Calculated properties

- amorphous InGaZnO4 quenched at 270 K/ps, O atom (bonded to 2 In, 1 Ga and 1 Zn at 1.87 to 2.30 Å), defect-free, quenched sample 4: LAK on r2SCAN geometries (remark: such values missed their lab check; a learned potential made the glass; the sign means little, as η is near 1) quadrupole coupling C_Q of ¹⁷O -1.04 MHz